Simulation summary

- reaction MoCp(CO)2(NO)* → Mo(CO)2(NO)* + (Cp)* on Mo(110) precovered with 1.1 (Cp) per nm², in-plane cell area 1.75 nm²: harmonic transition-state theory on RPBE//rev-vdW-DF2 (remark: DFT didn't follow the whole path; may be too fast, as any rise to the separated fragments isn't counted) log10(sr) at 300 °C, with sr the reactive sticking coefficient without blocking by the layer -1.3
- SiH3(NiPr2) adsorbed on Si(100)-(2×1), with one F on each dimer atom, coverage 0.85 per nm², reacted: split into SiC6H16NF (with F from the surface, unbound) and H (on Si), 1 Si-H bond opened: r2SCAN+rVV10 (remark: not checked against measurements; other products may be lower) reactive adsorption energy from the gas (negative if exothermic) -1.26 eV
- reduced-density amorphous InGaZnO4 (ρ = 4.75 g cm⁻³), O atom (bonded to 1 In, 1 Ga and 1 Zn; 3.20 Å from the defect) at an O vacancy holding one H (charge +1; as H on metal; the missing O was bonded to 1 Ga and 3 Zn; nearest metals Ga at 1.7 Å, Zn at 2.0 Å, Zn at 2.3 Å, Zn at 2.6 Å and Ga at 3.8 Å): r2SCAN (remark: such values missed their lab check; a learned potential made the glass) ¹⁷O quadrupole coupling constant (C_Q) 4.27 MHz, asymmetry parameter η of the electric field gradient tensor 0.47
- an adlayer of NH2 on Ru(10-11), 0.93 nm² cell: RPBE//rev-vdW-DF2 average formation energy per adsorbed species at 15.1 per square nanometre, relative to NH3 and H2 in the gas phase 0.70 eV
- Cl-terminated α-cristobalite SiO2(101) (4.9 Cl/nm²), (dimethylamino)trimethylsilane adsorbed, lateral cell area 1.63 nm², under 10 Pa of gas: transition-state theory on ωB97M-V//r2SCAN+rVV10 (remark: not checked against measurements) log10(equilibrium coverage) of the molecularly adsorbed species at 250 °C, as a fraction of sites and with reactions neglected -8.8
- the reaction CH3NH* → CH3N* + H* on Si-terminated C54-TiSi2(111): harmonic transition-state theory on r2SCAN+rVV10//rev-vdW-DF2 (remark: the same calculation in rev-vdW-DF2 missed its lab check on barriers) log10 of the rate constant of the forward reaction in s⁻¹ at 200 °C 3.1, log10 of the rate constant of the forward reaction in s⁻¹ at 300 °C 4.9, log10 of the rate constant of the forward reaction in s⁻¹ at 400 °C 6.1, log₁₀(k_−1/s⁻¹), reverse step, per site with θ = 1 for each reacting adsorbate, T = 300 °C 4.1
- freestanding (011)-oriented HfO2 thin film 8 cation layers thick, cut from the ferroelectric orthorhombic Pca2_1 phase, polar axis c, with 1 × (O²⁻ added on the positive face and O²⁻ taken off on the negative face) per 37 Å² cell: HSE06 on r2SCAN+rVV10 geometries (remark: not checked against measurements; it may have no barrier to the lower form; only metastable; the k-mesh can miss a band edge) electron affinity from the bulk CBM at the positive polar surface 1.91 eV, EA (bulk band edge, negative polar face) 0.10 eV
- gas-phase dissociative electron attachment e⁻ + Ru(dmae)2 → Ru(dmae) + dmae⁻, dmae: 2-dimethylaminoethoxo: B2GP-PLYP-D3(BJ)//ωB97X-D3(BJ) (remark: not checked against measurements; a ground state's spin is unsure; spin-contaminated) thermodynamic threshold (T = 0 K) 3.56 eV
- NH2/NH-terminated amorphous Si3N4 (4.3 NH2/nm², 4.3 NH/nm²), reaction [CH3O3S]* + Ru(EtCp)2 → EtCp* + [CH3O3S]Ru(EtCp) (Ru(EtCp)2 = bis(ethylcyclopentadienyl)ruthenium) at a full inhibitor layer of methanesulfonic acid (bound by MeSO3H + NH2* → CH3SO3* + NH3; 3.4 per nm²), less one molecule per cell,, A = 1.16 nm² per cell: rev-vdW-DF2//r2SCAN+rVV10 (remark: not checked against measurements; from a constrained structure, not a true saddle; its edge-sharing tetrahedra may be unusually reactive; one patch of a glass that a learned potential made; the slab has a lower form) ETS relative to the separated reactants 4.46 eV, ΔE‡ (from the adsorbed state) 5.24 eV